Computed values

According to r2SCAN+rVV10, the PH3 adsorption complex on clean W(110) (adsorbed without dissociation, 0.88/nm²) (remark: at best metastable, as a reacted form is lower in r2SCAN+rVV10) has a shortest bond from adsorbate P to surface W of 2.47 Å and a largest Δr(P–H) upon adsorption of -0.004 Å.